Simulation summary

N segregated at the Σ5 (310)[001] symmetric tilt grain boundary in fcc Au, Au-site substitution at the site of greatest compression, GB area per solute 0.54 nm²; r2SCAN meta-GGA (remark: this method missed its lab check; the solute relaxes over 1 Å off that site); E_seg relative to an interstitial site in bulk Au (negative if bound) -0.13 eV